First-principles data

amorphous SiO2 with 4.1 OH per 100 Å² of surface, reaction O-H* + RuO4 → O-RuO3(OH)* at a full inhibitor layer of trimethoxy(phenyl)silane (bound by SiPh(OMe)3 + H* → SiC8H11O2* + CH4O; 2.1 per nm²), less one molecule per cell,, 1.45 nm² cell, gas at 10 Pa; transition-state theory on r2SCAN+rVV10 (remark: not checked against measurements; a lower path may exist; one patch of a glass that a learned potential made; the product can fall back, so it assumes a further step that takes 1 s; the reference layer relaxed to a lower form; the slab has a lower form; with estimated vibrations); log10 of the site-normalized net reaction rate in s⁻¹ at 150 °C, with competing channels neglected -23.3; log10 of the site-normalized net reaction rate in s⁻¹ at 250 °C, with competing channels neglected -21.2; log10 of the site-normalized net reaction rate in s⁻¹ at 350 °C, with competing channels neglected -19.7